First-principles data

| Compound | Case | Theory | Remark | Eigenvalue of A(²⁹Si) closest to zero [MHz] | ²⁹Si principal hyperfine coupling constant (intermediate in magnitude) [MHz] | Largest-magnitude principal value of the ²⁹Si hyperfine tensor [MHz] |
|---|---|---|---|---|---|---|
| silicon | B-vacancy complex, charge -1, spin 1, about C3v symmetry, nucleus: Si with 3 Si at 2.36 to 2.37 Å, with the most spin, mean of 3 alike | DFT-HSE06 | the isotropic part lacks core polarization | -223 | -224 | -280 |